Computed values

crystal  space group  method  result
orthorhombic Rh2Si  Pnma, No. 62  PBE0  Rh spin moment 0.26 μB
pyrite-type RhSe2  Pa-3  r2SCAN+rVV10  Rh spin moment 0.00 μB
L21 Rh2MnSn  -  r2SCAN+D3  Rh spin moment 0.52 μB; Mn spin moment 3.99 μB